Computed values

## BaSnSi3O9 (space group P-6c2)
hybrid DFT (HSE06) results
theoretical least direct gap: 6.02 eV

## triclinic SbPS4 (space group P-1, no. 2)
hybrid DFT (HSE06) results
theoretical least direct gap: 2.75 eV

## rhombohedral Ba2LuBiO6 (space group R-3, no. 148)
r2SCAN0 results
theoretical least direct gap: 5.02 eV
density: 8.24 g/cm³
energy above competing phases: -106 meV/atom

## I-Cu2WS4
r2SCAN+rVV10 results
theoretical least direct gap: 1.94 eV